Simulation summary

PBEsol gives LaAsO4 (space group I41/amd) a highest phonon frequency at q = 0 for the cell used in the calculation of 827.3 cm^-1.
r2SCAN gives Sn2GeS3 (space group Cm) (remark: doubtful: it relaxed to a cell whose proportions differ from the given one's by over 8%) a highest phonon frequency at q = 0 for the cell used in the calculation of 259.8 cm^-1.